{"formula": "barium lutetium nickel oxide BaLuNi2O5", "sg": "P4/mmm, tetragonal", "xc": "DFT (r2SCAN)", "maximum spin magnetic moment on a single atom [μB]": 1.340}
{"formula": "lithium iron fluoride LiFeF3", "sg": "Cmc21, orthorhombic", "case": "(001) plane strained biaxially by +2.4%", "xc": "DFT (PBEsol)", "maximum spin magnetic moment on a single atom [μB]": 3.507}